[PET-OMat-S (machine-learned potential)] AlCu₅La₂Pd [Cm, No. 8]: elastic Debye temperature = 201.5 K
[HSE06] V6CrMo3Al2 [I4mm]: theoretical band gap = 0.0 eV
[HSE06] Ag₄In₈Sr [C2/m, No. 12], neutral Inᵢ, supercell of 26 atoms: density of states within about 0.4 eV of the Fermi level = 0.300 states/eV per atom
[HSE06] Ag₂MgSe₄Te [Imma, No. 74], (110) face, 8.3 Å thin film: theoretical band gap = 0.0 eV